Calculations on rhombohedral Zn2HfSnO6 [No. 146] with SevenNet-0+D3(BJ) (machine-learned potential) (remark: without LO-TO splitting) yield a highest Γ-point phonon frequency of 636 cm⁻¹.